Calculated properties

compound  case  method  mean distance from Be to 3 O neighbours (for the defect's Be) [Å]
monoclinic gallium oxide  Be_Ga-V_O complex, charge -1, at a 6-fold site of Ga and a 3-fold site of O, C1 but nearly Cs symmetry  PBEsol at r2SCAN's lattice  1.593